Experiment gives BaCl2 (Pnma) a bulk modulus of 47.2 GPa.
Q: What does DFT (PBE) give for cubic barium chloride [Fm-3m, No. 225]?
A: The bulk modulus is 29 GPa.

Q: What does DFT (r2SCAN) give for B4 N3 P1 [Cm, No. 8] (+1.5% biaxial strain in the (001) plane, other dimensions held)?
A: The calculated band gap is 1.98 eV.